r2SCAN run on N_O in amorphous In-Ga-Zn-O (In:Ga:Zn = 1:1:4), 3-fold O site, pre-defect distances 1.90/1.91 Å to Zn and 2.07 Å to In (remark: a learned potential made the glass; not checked against measurements, and a related check on crystals missed; a single hole may be bound too weakly; one site in one model; may include the glass's own relaxation; includes a lasting rearrangement of the glass) finished: effective correlation energy U = 0.79 eV
r2SCAN+rVV10 run on pseudomorphic Os film on Ti(0001), 2 atomic layers (remark: the slab's magnetism may be an artefact) finished: electronic work function (EWF) = 5.07 eV, d_min between first-ML atoms and substrate Ti = 2.58 Å, top-layer spin magnetic moment per atom (Hirshfeld, absolute value) = 0.00 Bohr magnetons, surface-layer d-band centre with respect to the Fermi level = -1.48 eV
PBE0-D3(BJ)/SMD//B3LYP-D4 run on reaction of the F⁻ anion with the silicon nitride model compound Si(NH₂)₃-NHSiF₃ to break the Si–N bond under aqueous conditions, 3 additional explicit water molecules, 1 M etchant, associative mechanism (remark: this method missed its lab check; the change with temperature is unreliable; ωB97M-V's Si-N barriers are far below those from measured etch rates) finished: log10(k_Eyring/s⁻¹) per bond at 80 °C with 1 mol/L etchant = -0.1
LAK on r2SCAN geometries run on amorphous In-Ga-Zn oxide (In:Ga:Zn = 4:2:3), O atom (bonded to 3 In and 1 Zn; 3.37 Å from the defect) at an O vacancy holding one H (charge +1; as H on metal; the missing O was bonded to 1 In, 1 Ga and 2 Zn; nearest metals Ga at 1.7 Å, Zn at 2.1 Å, In at 2.5 Å, Zn at 2.8 Å and Zn at 3.5 Å) (remark: such values missed their lab check; a learned potential made the glass) finished: nuclear quadrupole coupling constant C_Q of ¹⁷O = 2.15 MHz